First-principles data

dissociation of adsorbed BH2OH into adsorbed BHOH and H on Ru(0001) by harmonic transition-state theory on optB88-vdW//rev-vdW-DF2 (remark: the same calculation in rev-vdW-DF2 missed its lab check on barriers) -> log10 of the reactive uptake coefficient per gas-surface collision at T = 300 °C 0.0
reaction MoH2Cp2* → MoH2(cyclo[CCHCHCHCH])(Cp)* + H* on Mo(110) precovered with 11.4 H per nm², 1.75 nm² cell by harmonic transition-state theory on r2SCAN+rVV10//rev-vdW-DF2 (remark: the same calculation in rev-vdW-DF2 missed its lab check on clean surfaces' barriers; the barrier may be far too high, as the path may not begin at the reactant's lowest pose; may be too fast, as any rise to the separated fragments isn't counted) -> log10(reaction probability per collision from the gas) at 300 °C, site blocking by the layer ignored 0.0